We ran r2SCAN on Si substituting for Nb in amorphous Ni60Nb40 (averaged over sites) (remark: a learned potential made the glass) and found that its q_Bader(Si) is -0.30 e, its atoms-in-molecules (AIM) volume of Si is 15.7 Å³, its magnetic moment on Si is 0 μ_B and its first-neighbour distance of the Si atom is 2.43 angstrom. We ran RPBE on r2SCAN geometries on Ge diffusing by the vacancy mechanism in hexagonal Ti2AlC (P6_3/mmc, no. 194) (substitutional on the Al site, paired with V_Al) (remark: the same calculation in r2SCAN missed its lab check; diffusion in real samples may be far faster) and found that its activation energy of diffusion with equilibrium vacancies, referenced to bulk Al is 3.49 eV. When intact adsorbed Ru(EtCp)2 on uncovered, distorted (100) face of TaN in its cubic phase (coverage = 0.65/nm2) is calculated with r2SCAN on r2SCAN+rVV10 geometries (remark: the thin slab distorts; the surface is metastable, as it has a lower form; a lower magnetic state wasn't used; partly dissociated, with a bond stretched by over 18%; a bond of the surface opens), the work function after adsorption is 3.15 eV. We ran ωB97X-D3(BJ) on the gas-phase abstraction Ir(cod)Cp + H → Ir(cyclo[CH2CH2CHCHCH2CHCHCH])Cp + H2 (cod: 1,5-cyclooctadiene) and found that its R_C–H (reacting bond in reactant 1) is 1.10 angstrom, its BO_Mayer(C–H) of the reacting bond in reactant 1 is 0.93, its Hirshfeld charge of Ir in the first reactant is 0.19 e and its q(C) at the reaction center of reactant 1 (Hirshfeld) is -0.08 e. We ran r2SCAN+rVV10 on a shorted capacitor of polar (Pca21) Hf0.5Zr0.5O2 (111) between Pt(111) electrodes (6 cation planes thick, ordered alloy, fcc Pt strained to fit the film, abrupt single-domain model, polarization counted from cubic fluorite, with Al in place of all the outermost cations and 1/2 O removed for each outermost cation at its top interface, polarized toward the top interface) (remark: not checked against measurements; an electrode reconstructed; an electrode reconstructed in the reference capacitor) and found that its electron barrier shift ΔΦe at the upper interface (nonstoichiometric minus stoichiometric) is 0.49 eV. When an O atom (bonded to 4 Zn; 3.38 Å from the defect) at an O vacancy (charge 0; the missing O was bonded to 1 Ga and 2 Zn; nearest metals Ga at 1.5 Å, Zn at 1.5 Å, Zn at 1.8 Å, Ga at 3.1 Å and Zn at 3.2 Å) in amorphous Ga-Zn oxide (Ga:Zn = 1:5) is calculated with r2SCAN (remark: not checked against measurements; a learned potential made the glass; with the core hole its sign may differ), the initial-state contribution to the O 1s binding energy shift from the average over O atoms in the defect-free film is -0.54 eV and the initial-state O 1s core-level shift (CLS) from the same atom's binding energy in the pristine structure is 0.03 eV. When an O atom (bonded to 1 In and 3 Zn at 2.01 to 2.11 Å) in a-InZnO (In:Zn = 2:1) (no defects, quench #6) is calculated with HSE06 on r2SCAN geometries (remark: such values missed their lab check; a learned potential made the glass), the C_Q (e²qQ/h) of ¹⁷O is -3.26 MHz. We ran PBEsol ΔSCF on HSE06 geometries on an added F atom (bonded to 2 Hf at 2.07 to 2.24 Å with an angle of 139°; 0.3 Å into the amorphous SiO2 from the interface) at an O vacancy with added 2 F (charge 0; 0.8 Å into the amorphous HfO2 from the interface) in a stack of a-HfO2 on a-SiO2 (remark: atoms' shifts narrowly missed their lab check; one small model of the interface; includes a wider rearrangement of the stack) and found that its XPS binding energy of F 1s from the valence-band edge of amorphous HfO2, with single-line calibration to experiment is 683.09 eV. We ran r2SCAN+rVV10 on the reaction Si-CH3 + H2S → Si-SH + CH4 of one molecule with one Si-CH3 bond in porous OSG low-k dielectric (SiCOH) with Si:CH3 = 3:2 (represented by Si27C18O45H54) (average of 3 typical bonds) (remark: this method missed its lab check on reaction energies; the glass is a bond-switching model) and found that its ΔE_rxn (vs. free molecule + empty glass, by-product removed to the gas phase, negative = favourable) is -0.64 eV. We ran r2SCAN on a Re–H defect pair (Re_W–H_i) in 2H-WSe2 (2H polytype, at the measured lattice, charge 0, C2v symmetry, atom: the defect's H, with 2 W as neighbours) and found that its W–H–W valence angle is 126 degrees. When substitutional Cl on the C site complexed with substitutional vanadium on the Si site in 4H-SiC (P6_3mc, no. 186) (4H polytype, charge 0, spin 1, on the quasi-cubic site of C and the quasi-cubic site of Si, about Cs symmetry, nucleus: Si with 4 C at 1.85 to 1.93 Å, 2.7 Å from the atom with the most spin) is calculated with DD-PBE0 on HSE06 geometries (remark: the isotropic part lacks core polarization), the Fermi-contact hyperfine coupling a for silicon-29 is -17.6 MHz and the anisotropic HF interaction constant b for ²⁹Si (defined by A∥ = a + 2b) is -0.70 MHz. We ran r2SCAN+rVV10 on a surface Si atom (bonded to 3 Si, and to O and Ru of the adsorbate; 2.0 Å below the adsorbate-free surface's top heavy atom) beside reacted RuO4 (split into HO3Ru (with H from the slab, on Si) and O (on Si)) on H-terminated Si(110) (one H per top-layer Si atom) (coverage = 0.80/nm2) (remark: other products may be lower) and found that its minimum Si–Si bond length is 2.32 angstrom, its maximum Si–Si bond length is 2.55 angstrom, its Si–O bond length to the adsorbate is 1.62 angstrom and its Si–Ru bond length to the adsorbate is 2.41 angstrom.